hexagonal lithium vanadium disulfide (LiVS$_{2}$) (P6$_{3}$/mmc, no. 194); HSE06, on the structure from r²SCAN+rVV10, of the electrons alone, at long wavelengths; n (HSE06): 3.154; HSE06 birefringence: 0.950
tetragonal VCrMnO$_{6}$ (P$\bar{4}$2$_{1}$m, no. 113); HSE06, on the structure from r²SCAN+U, of the electrons alone, at long wavelengths; n (HSE06): 2.913; HSE06 birefringence: 0.176
T2-Al$_{2}$MgC$_{2}$ (P$\bar{3}$m1, no. 164); HSE06, on the structure from r²SCANh, of the electrons alone, at long wavelengths; n (HSE06): 2.667; HSE06 birefringence: 0.173
KNbB2O6 (Pmn21); HSE06, on the structure from PBE0, of the electrons alone, at long wavelengths; n (HSE06): 1.711; HSE06 birefringence: 0.044
monoclinic TiZrLa$_{2}$O$_{4}$N$_{2}$ (Pc, no. 7); HSE06, on the structure from r²SCAN, of the electrons alone, at long wavelengths; n (HSE06): 2.441; HSE06 birefringence: 0.136
rhombohedral LaAlO3 (R-3c); HSE06, on the structure from r²SCANh, of the electrons alone, at long wavelengths; n (HSE06): 2.045; HSE06 birefringence: 0.010 [measured: refractive index 2 (single crystal, at 611 nm)]